First-principles data

rev-vdW-DF2 predicts that the band of the O-H stretch of OH bonded to Y (one mode per cell) at the reacting site before the step Y-O-H* + HfCl4 → Y-O-HfCl3* + HCl (earlier: YCp3 binds at O-H and loses Cp as CpH, then H2O replaces the grafted group's Cp with OH, releasing CpH (twice)) on α-cristobalite SiO2(101) with a single-silanol density of 4.9 nm⁻² (A_cell = 1.6 nm²) (remark: one OH had gained or lost an atom beforehand, which the equation doesn't show) has a mean length of the bonds involved in the stretch of 0.964 angstrom.
ωB97M-V//ωB97X-D3(BJ) predicts that the pre-reactive complex for the protonolysis reaction Al(CH3O)2F + CH3OH → Al(CH3O)3 + HF in the gas phase (2S+1 = 1) (remark: not checked against measurements) has a relative enthalpy at 298 K (vs. separated reactants) of -111.6 kJ/mol.
RPBE + defect scattering theory predicts that interstitial O next to a vacancy of Al in Al6Re (space group Cmcm) (vacancy on the 8f Al site) (remark: not checked against measurements; only the initial slope, as a whole at.% may add far less; only metastable, as the same atoms are lower as a pair) has an isotropic average of the dilute-limit defect resistivity per at.% of 67.5 μΩ cm per at.%.
PBEsol on HSE06 geometries predicts that the Ba_Hf–S_O pair in monoclinic HfO2 (space group P21/c) (charge -1, spin 1/2, on the O site with 3 Hf at a mean 2.08 Å, about C1 symmetry, nucleus: S with 2 O at 2.31 to 2.54 Å, 3 Hf at 2.45 to 2.71 Å and 1 Ba at 2.97 Å, part of the defect and with the most spin) (remark: this charge is never the stable one; the isotropic part lacks core polarization) has an isotropic hyperfine parameter a for ³³S of 30.6 MHz and a ³³S anisotropic hf interaction constant b (A_parallel = a_iso + 2b) of 54.5 MHz.
DD-PBE0 on HSE06 geometries predicts that F on O's site next to N on O's site in hexagonal La2O3 (space group P-3m1) (charge -1, spin 1/2, on the O site with 6 La at a mean 2.73 Å and the O site with 4 La at a mean 2.39 Å, about Cs symmetry, nucleus: La with 6 O at 2.37 to 2.97 Å and 1 N at 2.40 Å, 3.82 Å from the atom with the most spin) (remark: hardly checked against measurements for such a metal; this charge is never the stable one; the defect's images may have set the spin's place; the orbital term is left out, and may be large; the isotropic part lacks core polarization) has a ¹³⁹La Fermi contact hyperfine coupling of -7.60 MHz and a ¹³⁹La dipolar hyperfine term A_dip (A∥ = A_iso + 2A_dip) of 5.89 MHz.
RPBE//rev-vdW-DF2 gives the reaction Ru(CH2CHCHCH2)(PhEt)* → Ru(CH2CHCHCH)(PhEt)* + H* on Ru(0001) precovered with 10.1 H per nm² (1.59 nm² cell, PhEt: ethylbenzene) (remark: the search may have missed a lower arrangement of the layer) a transition-state level on the energy profile, with the gas-phase reactant as zero of 0.86 eV and a TS energy shift, covered minus clean surface, gas-referenced of 1.01 eV.
HSE06 gives a Ge monovacancy near the interface between Al2O3 and Ge(001) (Al2O3 on the upper Ge(001) face, interface 1, 3.3 Å into the Ge, site with 4 Ge bonds, EF = E_VBM(Ge), μ from Ge) (remark: one site in one model; its rebonding leaves an atom further out short of a bond; not converged with the cell's size; not checked against measurements) an E_form(q = +1) of 2.16 eV.
optB86b-vdW on r2SCAN geometries gives an Ag_Os center in Os (space group P63/mmc) (remark: not checked against measurements) a dissolution energy of Ag, referenced to bulk Ag of 2.50 eV.
DD-PBE0 on HSE06 geometries gives Be on Al's site next to Sc on Al's site in wurtzite AlN (space group P63mc) (charge 0, spin 1/2, about C1 symmetry, nucleus: Al with 4 N at 1.87 to 1.90 Å, 1.88 Å from the atom with the most spin, the higher in isotropic coupling's size of 2 such) a ²⁷Al CQ of 5.00 MHz and a spin-up minus spin-down electron count in the atom's Voronoi cell of -0.002 electrons.
r2SCAN gives Al1 C1 V2 (space group P63/mmc) (MAX phase, uniaxial tension along [10-10], all other stress components relaxed) a minimum phonon frequency over q-points commensurate with a small supercell at a tensile strain of 22.5% (excluding acoustic modes at Γ, imaginary given as negative) of 1.55 THz.
r2SCAN gives an O atom (bonded to 4 Zn; 3.74 Å from the defect) at an O vacancy holding one H (charge +1; as H on metal; the missing O was bonded to 1 Ga and 2 Zn; nearest metals Ga at 1.8 Å, Zn at 2.1 Å, Zn at 2.8 Å, Zn at 3.2 Å and Zn at 3.3 Å) in amorphous 1:1:4 indium-gallium-zinc oxide (remark: not checked against measurements; a learned potential made the glass; without the cell's charged background, about 0.2 eV higher per unit of positive charge; with the core hole its sign may differ) an initial-state ΔBE(O 1s) vs. the O mean in the defect-free film of -0.43 eV and an initial-state oxygen 1s core-electron binding energy minus that of the same atom without the defect of 0.04 eV.
HSE06-D3(BJ) on r2SCAN+rVV10 geometries gives one He atom on free-standing monolayer h-BN with a 13-atom hole (the three rings about one B) whose 9 rim atoms each carry one H (in the van der Waals well) a theoretical Γ–Γ electronic gap with 92 membrane atoms per supercell of 5.73 eV.
PBE0-D3(BJ)//ωB97X-D3(BJ) predicts that the gas-phase dissociation SbH2(NHtBu) → SbH(NHtBu) + H (remark: not checked against measurements) has a bond dissociation energy (BDE) at 0 K of 2.55 eV.
harmonic transition-state theory on RPBE//rev-vdW-DF2 gives the reaction Ta(CH3)3Cl2* → Ta(CH2)(CH3)2Cl2* + H* on Al-terminated Al3Ta(110) precovered with 17.9 Ta per nm² (1.4 nm² cell) (remark: may be too fast, as any rise to the separated fragments isn't counted) a log10 of the probability of reaction per surface impingement from the gas at 300 °C of 0.0.
PBEsol gives charge-compensated wurtzite Al0.75Sc0.25N with 2.08% of the cation sites and 2.08% of the N sites vacant (unstressed, one Al35Sc12N47 SQS, uniform polarity inversion across the flat-layer hexagonal state) (remark: the same calculation in r2SCAN+rVV10 missed its lab check; real films switch at far lower fields) an Ec (intrinsic, max. path slope, forward) of 10.3 MV/cm and an ideal coercive field from the steepest point of the switching energy profile, backward of 11.3 MV/cm.
r2SCAN gives interstitial C in WSi2 (space group I4/mmm) (most stable site, C next to 3 Si and 2 W) a ħω_min of the three C normal modes (frozen host) of 67 meV, a C LVM energy (middle of 3 modes, fixed host) of 83 meV and a highest C vibrational frequency ħω in the rigid-lattice approximation of 97 meV.